{"formula": "surface reaction H2O2_ads → OOH_ads + H_ads on Ir(111) with 7.8 × 10¹⁴ cm⁻² of preadsorbed CO", "case": "1.03 nm² of surface per periodic cell", "xc": "rev-vdW-DF2", "remark": "this method missed its lab check on clean surfaces' barriers; the layer rearranges into a higher form than its reference, and a lower one may exist; any barrier to entering the layer is left out", "saddle-point energy with respect to the gaseous reactant [eV]": 0.18}